{"formula": "AlN(112̄0) [P6₃mc] on BiGaO₃(001) [Pcca], coincidence cell 2", "xc": "r²SCAN+rVV10 with HSE06 band edges", "hole barrier from AlN into BiGaO₃ [eV]": -0.124, "electron barrier from BiGaO₃ into AlN [eV]": 2.58}
{"formula": "Lu₄Nb₅Mo₃Ga₆C₆", "sg": "Cm, monoclinic", "xc": "DFT (PBEsol)", "G [GPa]": 93, "Young's modulus (Y) [GPa]": 231}
{"formula": "Y₂Ti₂O₇(100) [Fd3̄m] on Sc₂O₃(100) [Ia3̄]", "xc": "r²SCAN+rVV10 with HSE06 band edges", "hole barrier from Y₂Ti₂O₇ into Sc₂O₃ [eV]": 0.712, "electron barrier from Sc₂O₃ into Y₂Ti₂O₇ [eV]": -0.472}
{"formula": "amorphous Al1O1.09N0.27 on GaN", "xc": "r²SCAN with hybrid band edges", "remark": "a learned potential made the glass; this method failed a lab check: barrier for electrons", "electron barrier from GaN into Al₁O₁.₀₉N₀.₂₇ [eV]": 2.18}
{"formula": "TmIn₃(111) [Pm3̄m]/AlN(0001)A [P6₃mc], coincidence cell 2", "xc": "r²SCAN+rVV10", "remark": "this method failed a lab check: work of separation", "work of separation [J m-2]": 3.32}
{"formula": "Cu₂CdSnTe₄(001) [I4̄2m] on PbS(100) [Fm3̄m]", "xc": "r²SCAN+rVV10 with HSE06 band edges", "hole barrier from Cu₂CdSnTe₄ into PbS [eV]": 0.346, "electron barrier from PbS into Cu₂CdSnTe₄ [eV]": 0.415}
{"formula": "P63/mmc Mg(10-10) on P63/mmc Zr(10-10), fit 2", "xc": "r²SCAN+rVV10", "work of separation [J m-2]": 2.15, "shortest distance across the interface [Å]": 2.90, "contact potential difference Φ(Mg) − Φ(Zr) [eV]": -0.269}
{"formula": "Pm-3m HoTl(110) on Fm-3m CaF2(110)", "xc": "r²SCAN+rVV10 with HSE06 band edges", "remark": "this method failed a lab check: a barrier's change between two metals on one substrate; 4f levels left out", "n-type Schottky barrier height [eV]": 1.39, "p-type Schottky barrier height [eV]": 8.10}
{"formula": "RuAl(100) [Pm3̄m]/SrSnO₃(010) [Pnma] Schottky contact", "xc": "r²SCAN+rVV10 with HSE06 band edges", "remark": "this method failed a lab check: a barrier's change between two metals on one substrate", "n-type Schottky barrier height [eV]": 0.897, "p-type Schottky barrier height [eV]": 2.68}
{"formula": "NaF(100) [Fm3̄m]/FeSi(100) [P2₁3]", "xc": "r²SCAN+rVV10", "work of separation [J m-2]": 0.776, "shortest distance across the interface [Å]": 2.15, "interfacial dipole [eV]": -2.23}
{"formula": "P63/mmc Tc(10-11) on R-3c InF3(10-14)", "xc": "r²SCAN+rVV10", "remark": "this method failed a lab check: work of separation", "work of separation [J m-2]": 1.72}
{"formula": "Ir₂Si(100) [Pnma]/SnS(100) [Pnma]", "xc": "r²SCAN+rVV10", "shortest distance across the interface [Å]": 2.29, "interfacial dipole [eV]": 0.989}
{"formula": "Cr₅B₃(101) [I4/mcm]/AlGaAs₂(001) [P4̄m2] [zincblende (100)] Schottky contact, coincidence cell 4", "xc": "r²SCAN+rVV10 with HSE06 band edges", "remark": "this method failed a lab check: a barrier's change between two metals on one substrate", "n-type Schottky barrier height [eV]": 0.707, "p-type Schottky barrier height [eV]": 1.04}
{"formula": "film of Y₃Si₅ on SiGe(110)", "xc": "r²SCAN with HSE06 band edges", "n-type Schottky barrier height [eV]": 0.854, "p-type Schottky barrier height [eV]": 0.181}
{"formula": "F-43m GaP(110) on R-3 Y6WO12(01-12)", "xc": "r²SCAN+rVV10", "work of separation [J m-2]": 1.27, "shortest distance across the interface [Å]": 1.88, "interfacial dipole [eV]": 2.38}
{"formula": "AlGaN₂(110) [Pmc2₁] [wurtzite (10-10)]/YVO₄(110) [I4₁/amd], coincidence cell 2", "xc": "r²SCAN+rVV10", "work of separation [J m-2]": 1.61, "shortest distance across the interface [Å]": 1.80, "interfacial dipole [eV]": 0.354}